| Crystal | Case | Theory | Remark | Formation energy of the Cu self-interstitial [eV] |
|---|---|---|---|---|
| Cu self-diffusion along the coincidence interface of Cu(111) with Ti(0001) | 4:3 surface cells in registry, relative rotation 30°, titanium strained by -0.6% and -0.6% | RPBE | the same calculation in r2SCAN missed its lab check; an idealized interface; may depend on the cell's width | 1.51 |